{"formula": "Ca1 Sn1 Te2", "sg": "P4/mmm", "xc": "PBEsol", "remark": "without LO-TO splitting", "highest-frequency Γ mode without LO–TO splitting [cm^-1]": 167}
{"formula": "Bi4 Co1 Rh3 S4", "sg": "R3", "xc": "PET-OMat-S (machine-learned potential)", "remark": "without LO-TO splitting", "highest-frequency Γ mode without LO–TO splitting [cm^-1]": 300}